Calculated properties

formula  case  functional  remark  result
adsorbate-free Mo(110)  reaction SiMe3* → SiMe2* + Me* (further dissociation; following SiMe3(NMe2) → SiMe3* + NMe2*; the grafted Si is bonded to three Mo of the surface), 1.12 nm² supercell  r²SCAN+rVV10  not checked against measurements  net energy change on reaction, ΔE 0.07 eV; reaction energy for forming the product at the most favourable site found -0.31 eV
reaction Ru(C2H5)Cp(CO)* → RuCp(CO)* + C2H5* on Ru(0001)  -  rev-vdW-DF2  this method puts whole depositions too far uphill  reaction energy E_rxn, non-interacting separate adsorbates -0.63 eV